With DFT (PBEsol), we obtain for Sn_Bi in Sr4BiP2 (I-42d, #122) (12.5% Sn) a density of states within about 0.4 eV of the Fermi energy of 0.693 states/eV per atom.
Calculations on a neutral C interstitial in VPd6Sb (P4/mmm) (32-atom cell) with DFT (PBEsol) yield a density of states within about 0.4 eV of the Fermi energy of 0.763 states/eV per atom, a spin polarization around the Fermi energy of 32.39 %, a net spin magnetic moment per cell of 4.348 μ_B and a largest local magnetic moment (spin contribution) of 1.265 μ_B.
With r2SCAN meta-GGA, we obtain for v_La^0 (next to 10 Mg and 3 Pt) in Mg4La2PtCu (Amm2, #38) (32-atom cell, from the pure elements) an E_f of 2.56 eV.
Calculations on Ni5Sn (Cmmm) with PBEsol+SOC (remark: doubtful) yield a net magnetization of 0.00 Bohr magnetons per atom.
Calculations on Rh6Zn5B (001) (Immm, #71) (6.1 Å film) with DFT (PBEsol) yield a vacuum work function of 4.83 eV.
With r2SCAN meta-GGA, we obtain for HfRuPtSi2 (100) (I-4m2, #119) (3.9 Å film) a surface energy of 1.91 J m-2.
Calculations on Mg2YPd4Al (11-20) (R-3m, #166) (11.3 Å film) with optB88-vdW (remark: doubtful: it includes the strain energy of another functional's geometry) yield a surface energy of 1.20 J m-2.
With HSE06 hybrid DFT, we obtain for v_Pd^0 in Sc2PdCu (Fm-3m, #225) (32-atom cell) a density of states within about 0.4 eV of the Fermi energy of 0.555 states/eV per atom.